Calculated properties

## orthorhombic Ru2Rh (001) (space group No. 63), 8.5 Å film
r2SCAN meta-GGA results
DOS near E_F (about ±0.2 eV): 1.166 states/eV per atom